DFT results

According to r2SCAN+rVV10, the reaction Ru(tmm)(CO)3 → Ru(tmm)(CO)2* + CO (Ru(tmm)(CO)3 = tricarbonyl(trimethylenemethane)ruthenium) at a full inhibitor layer of butylphosphonic acid (bound by BuPO3H2 → PC4H10O3* + H*; 2.8 per nm²), less one molecule per cell, on model of the native oxide film on cobalt, wurtzite CoO(0001) with bridging OH at a surface density of 5.7 nm⁻² (in-plane cell area 1.40 nm²) (remark: an unconfirmed saddle) has a Bader atomic charge of the O atom taking part in the reaction, at the transition state of -1.25 e, a Bader atomic charge of the Ru atom taking part in the reaction, at the transition state of 0.88 e and a Bader atomic charge of the C atom taking part in the reaction, at the transition state of 1.11 e.
At the transition-state theory on optB88-vdW//r2SCAN+rVV10 level, the reaction Hf(NMe2)4 → HfC8H24N4(H)* (in which the surface's O-H bond parts, with what it took from the surface in brackets; Hf(NMe2)4 = tetrakis(dimethylamido)hafnium) at a full inhibitor layer of pinacolborane (bound by HBpin + H* → BC6H12O2* + H2; 3.3 per nm²) on amorphous HfO2 with 6.7 OH/nm² (cell footprint 1.19 nm², gas pressure set to 10 Pa) (remark: not checked against measurements; a higher saddle may lie on the way; one patch of a glass that a learned potential made; with estimated vibrations) shows an Arrhenius E_a of the reaction from the adsorbed state at 250 °C of 3.28 eV, a log10 k_fwd (k_fwd in s⁻¹, adsorbed reactant) at 250 °C of -21.7, a base-10 logarithm of the reverse rate coefficient in s⁻¹ at 250 °C of 3.8 and a log10(r_fwd / s⁻¹) per site at 250 °C, reverse reaction neglected of -28.8.
At the transition-state theory on optB88-vdW//r2SCAN+rVV10 level, triisobutylaluminium adsorbed on a full inhibitor layer of (dimethylamino)trimethylsilane (bound by SiMe3(NMe2) → SiC5H14N* + ½ H2; 2.0 per nm²), less one molecule per cell, on pristine W(110) (in-plane cell area 1.48 nm²) (remark: not checked against measurements; with estimated vibrations) shows an activation energy of non-dissociative desorption at 250 °C (Arrhenius) of 1.97 eV, a log10(k_des/s⁻¹) for molecular desorption at 150 °C of -2.7, a log10(k_des/s⁻¹) for molecular desorption at 250 °C of 1.8 and a log10(k_des/s⁻¹) for molecular desorption at 350 °C of 4.8.
At the r2SCAN+rVV10 level, Co(CO)3(NO) adsorbed on pristine Co(0001) (in-plane cell area 0.84 nm²) shows an energy change on adsorption of the intact molecule (negative if bound) of -2.68 eV.
At the transition-state theory on HSE06-D3(BJ)//r2SCAN+rVV10 level, the reaction O-H* + MoO2Cl2 → O-MoO2Cl* + HCl at a full inhibitor layer of phenylphosphonic acid (bound by PhPO3H2 + OH* → PC6H6O3* + H2O; 3.4 per nm²), less one molecule per cell, on amorphous SiO2 with 4.1 OH/nm² (cell footprint 1.45 nm², gas pressure set to 10 Pa) (remark: not checked against measurements; one patch of a glass that a learned potential made; the slab has a lower form; with estimated vibrations) shows a log10 of the net rate per site in s⁻¹ at 250 °C, ignoring competing reactions of -1.9, a log10 of the net rate per site in s⁻¹ at 400 °C, ignoring competing reactions of -1.1 and a log10 of the net rate per site in s⁻¹ at 550 °C, ignoring competing reactions of -1.0.
At the optB88-vdW//r2SCAN+rVV10 level, the reaction HfCl4 → HfCl3* + Cl* at a full inhibitor layer of aniline (bound by aniline → C6H6N* + ½ H2; 4.0 per nm²), less one molecule per cell, on Ru(0001) with a (2×2) overlayer of 0.25 ML O in hcp hollow sites (in-plane cell area 1.76 nm²) (remark: not checked against measurements) shows a reaction energy with the products still adsorbed, referenced to the separated reactants of -2.36 eV.
At the optB88-vdW//r2SCAN+rVV10 level, the reaction Ru(PhEt)(Et-chd) → Ru(PhEt)* + Et-chd* (with further changes of bonds; Ru(PhEt)(Et-chd) = (1-ethyl-1,4-cyclohexadiene)(ethylbenzene)ruthenium) on bare C54-TiSi2(001) (1.57 nm² cell) (remark: r2SCAN+rVV10 missed its lab check on barriers; a higher saddle may lie on the way; crowded by its periodic images; other bonds change too; the saddle may be that of another motion; the slab has a lower form) shows a transition-state energy relative to the separated reactants of -2.89 eV.
At the rev-vdW-DF2//r2SCAN+rVV10 level, the reaction Mo(CO)2(NO)* + H2 → MoH(CO)2(NO)* + H* (with that H on an atom that held the fragment) on amorphous TiO2 with 4.1 OH per nm², carrying the product of O-H* + Mo(MeCp)(CO)2(NO) → O-Mo(CO)2(NO)* + MeCpH (1.46 nm² cell) (remark: not checked against measurements; one patch of a glass that a learned potential made) shows an E_TS − E_IS, with the adsorbed state as initial state (IS) of 0.97 eV, a transition-state energy relative to the separated reactants of 0.66 eV and a reaction energy with the products still adsorbed, referenced to the separated reactants of -0.21 eV.
According to transition-state theory on HSE06-D3(BJ)//r2SCAN+rVV10, the reaction PH2(tBu) → PH2* + tBu* (opening one of the surface's Si-Ge bonds; PH2(tBu) = (tert-butyl)phosphine) on hydrogen-passivated Si0.5Ge0.5(100)-(2×1) surface with a single H on every dimer atom (cell footprint 1.22 nm², gas pressure set to 10 Pa) (remark: r2SCAN+rVV10 missed its lab check on sticking probabilities; a lower path may exist; one random arrangement of the alloy; with estimated vibrations) has a log10 of the net rate per site in s⁻¹ at 150 °C, ignoring competing reactions of -20.1, a log10 of the net rate per site in s⁻¹ at 250 °C, ignoring competing reactions of -16.3, a log10 of the net rate per site in s⁻¹ at 350 °C, ignoring competing reactions of -13.7 and a log10 of the net rate per site in s⁻¹ at 450 °C, ignoring competing reactions of -11.8.
At the r2SCAN+rVV10 level, the reaction F* + Hf(MeCp)2Me(OMe) → OMe* + Hf(MeCp)2MeF (Hf(MeCp)2Me(OMe) = methoxo(methyl)bis(methylcyclopentadienyl)hafnium) on F/NH-terminated amorphous Si3N4 (4.3 F nm⁻², 4.3 NH nm⁻²) (in-plane cell area 1.16 nm²) (remark: this method missed its lab check on barriers; a higher saddle may lie on the way; its edge-sharing tetrahedra may be unusually reactive; one patch of a glass that a learned potential made; the slab has a lower form) shows an E_TS − E_IS, with the adsorbed state as initial state (IS) of 1.07 eV and a transition-state energy relative to the separated reactants of 0.04 eV.
At the transition-state theory on rev-vdW-DF2//r2SCAN+rVV10 level, the reaction C2H5O* → C2H5* + O* at a full inhibitor layer of ethanol (bound by EtOH → C2H5O* + ½ H2; 6.7 per nm²) on bare TiN(100) slab (in-plane cell area 1.78 nm²) (remark: r2SCAN+rVV10 missed its lab check on layers' densities and losses; the products may lie far above their lowest places; with estimated vibrations) shows a base-10 logarithm of the reverse rate coefficient in s⁻¹ at 250 °C of 3.1.
At the transition-state theory on rev-vdW-DF2//r2SCAN+rVV10 level, tricarbonyl(trimethylenemethane)ruthenium adsorbed on a full inhibitor layer of aniline (bound by aniline → C6H6N* + H*; 2.7 per nm²) on bare amorphous Al2O3 (1.11 nm² cell, gas at 10 Pa) (remark: not checked against measurements; one patch of a glass that a learned potential made; with estimated vibrations) shows a log10(equilibrium coverage) of the molecularly adsorbed species at 250 °C, as a fraction of sites and with reactions neglected of -6.1.
At the transition-state theory on rev-vdW-DF2//r2SCAN+rVV10 level, the reaction MoCl5 → MoCl4* + Cl* at a full inhibitor layer of butylphosphonic acid (bound by BuPO3H2 → PC4H10O3* + ½ H2; 4.8 per nm²) on pristine Pt(111) (cell footprint 1.67 nm², gas pressure set to 10 Pa) (remark: not checked against measurements; from a constrained structure, not a true saddle; the final products' energy is unknown; the inhibitors move aside, over an unknown barrier; the top may be a constrained point on the way into the layer; with estimated vibrations) shows a log10 of the net rate per site in s⁻¹ at 250 °C, ignoring competing reactions of -21.0, a log10 of the net rate per site in s⁻¹ at 400 °C, ignoring competing reactions of -16.5 and a log10 of the net rate per site in s⁻¹ at 550 °C, ignoring competing reactions of -13.6.
According to rev-vdW-DF2//r2SCAN+rVV10, the reaction Ru(dmpd)* + H2 → RuH* + Hdmpd on AlN(0001), with NH2 on three in four of the top Al atoms and NH3 on the rest, carrying the product of N-H* + Ru(dmpd)2 → N-Ru(dmpd)* + Hdmpd (in-plane cell area 1.00 nm²) (remark: not checked against measurements; the polar slab has an unscreened field; the precursor's own reaction is doubtful; the reference surface relaxed to a lower form; the saddle may be that of another motion) has an E_TS − E_IS, with the adsorbed state as initial state (IS) of 1.45 eV and a transition-state energy relative to the separated reactants of 1.37 eV.
At the r2SCAN+rVV10 level, the reaction MoCl5 → MoCl4* + Cl* at a full inhibitor layer of aniline (bound by aniline + OH* → C6H6N* + H2O; 4.9 per nm²) on hydroxylated wurtzite ZnO(0001), with 5.6 bridging OH per nm² (1.44 nm² cell) (remark: not checked against measurements; a structure isn't fully relaxed; from a constrained structure, not a true saddle; the polar slab has an unscreened field) shows a transition-state energy relative to the separated reactants of 6.19 eV and a transition-state destabilization by the inhibitor (positive if raised), inhibited minus uninhibited surface at their respective best sites of 10.47 eV.
At the transition-state theory on optB88-vdW//r2SCAN+rVV10 level, the reaction MoOCl4 → MoOCl3* + Cl* on bare TiC(100) slab (cell footprint 1.21 nm², gas pressure set to 10 Pa) (remark: r2SCAN+rVV10 missed its lab check on sticking probabilities; the product can fall back, so it assumes a further step that takes 1 s) shows a log10 of the net rate per site in s⁻¹ at 150 °C, ignoring competing reactions of 2.1, a log10 of the net rate per site in s⁻¹ at 250 °C, ignoring competing reactions of 1.7, a log10 of the net rate per site in s⁻¹ at 350 °C, ignoring competing reactions of 1.5 and a log10 of the net rate per site in s⁻¹ at 450 °C, ignoring competing reactions of 1.3.
At the r2SCAN+rVV10 level, the reaction HfCl4 → HfCl3* + Cl* at a full inhibitor layer of 1,2-ethanedithiol (bound by ethanedithiol → C2H5S2* + ½ H2; 6.1 per nm²), less one molecule per cell, on pristine Cu(111) (in-plane cell area 1.48 nm²) (remark: a surface atom is drawn up, over an unknown barrier; an unconfirmed saddle; the reference layer relaxed to a lower form) shows a Bader atomic charge of the Cu atom taking part in the reaction, at the transition state of 0.56 e, a Bader atomic charge of the Hf atom taking part in the reaction, at the transition state of 2.38 e and a Bader atomic charge of the Cl atom taking part in the reaction, at the transition state of -0.68 e.
According to r2SCAN+rVV10, the reaction C6H5S* + H2 → PhSH + H* at a full inhibitor layer of benzenethiol (bound by PhSH → C6H5S* + ½ H2; 2.0 per nm²) on pristine Mo(110) (in-plane cell area 1.54 nm²) (remark: the saddle covers only an earlier part of the step; the saddle may be that of another motion) has a minimum possible magnitude of the transition state's imaginary frequency of 373 cm-1 and a zero-point energy correction to the transition-state energy relative to the separated reactants of 0.08 eV.
According to ωB97M-V//r2SCAN+rVV10, the reaction MoOCl4 → MoOCl3* + Cl* on amorphous InGaZnO4 with 6.9 OH/nm² (in-plane cell area 1.16 nm²) (remark: r2SCAN+rVV10 missed its lab check on barriers; a higher saddle may lie on the way; includes a rearrangement of the surface; one patch of a glass that a learned potential made; other bonds change too; the adsorbed molecule has a nearly broken bond; the slab has a lower form) has an E_TS − E_IS, with the adsorbed state as initial state (IS) of 0.57 eV.
At the transition-state theory on optB88-vdW//r2SCAN+rVV10 level, HfCl4 adsorbed on a full inhibitor layer of butanethiol (bound by BuSH → C4H9S* + H*; 3.6 per nm²), less one molecule per cell, on adsorbate-free (111) surface of CoSi2 whose outermost trilayer is Si-Co-Si (cell footprint 1.10 nm², gas pressure set to 10 Pa) (remark: not checked against measurements; with estimated vibrations) shows a log10(equilibrium coverage) of the molecularly adsorbed species at 250 °C, as a fraction of sites and with reactions neglected of -5.5.
At the optB88-vdW//r2SCAN+rVV10 level, HfCl4 adsorbed on a full inhibitor layer of aniline (bound by aniline → C6H6N* + ½ H2; 3.9 per nm²) on bare TaN(100) (cubic, distorted) (in-plane cell area 1.54 nm²) (remark: not checked against measurements; its electronic state is in doubt; the ideal slab's distortion is peculiar to this cell) shows an energy change on adsorption of the intact molecule (negative if bound) of -0.57 eV.
At the transition-state theory on r2SCAN+rVV10 level, the reaction C4H9S* + H2O → BuSH + OH* at a full inhibitor layer of butanethiol (bound by BuSH + OH* → C4H9S* + H2O; 4.1 per nm²) on amorphous MoO3 surface bearing 4.1 OH groups per square nanometer, a model of the native oxide on Mo metal (cell footprint 1.46 nm², gas pressure set to 10 Pa) (remark: this method missed its lab check on layers' densities and losses; an upper limit; from a constrained structure, not a true saddle; one patch of a glass that a learned potential made; the loss may only thin the layer; with estimated vibrations) shows a log10 of the net rate per site in s⁻¹ at 150 °C, ignoring competing reactions of -8.0, a log10 of the net rate per site in s⁻¹ at 250 °C, ignoring competing reactions of -5.9, a log10 of the net rate per site in s⁻¹ at 350 °C, ignoring competing reactions of -4.4 and a log10 of the net rate per site in s⁻¹ at 450 °C, ignoring competing reactions of -3.3.
According to transition-state theory on r2SCAN+rVV10, the reaction MoOCl4 → MoOCl3* + Cl* on dimerized Ge(100)-(2×1) surface saturated with one H atom per dimer atom (cell footprint 1.28 nm², gas pressure set to 10 Pa) (remark: this method missed its lab check on sticking probabilities; an electron probably moves on adsorption; the saddle may be that of another motion; with estimated vibrations) has a log10 of the attempt frequency for reaction from the adsorbed state in s⁻¹ at 250 °C of 12.4 and a log10 k_fwd (k_fwd in s⁻¹, adsorbed reactant) at 250 °C of 3.4.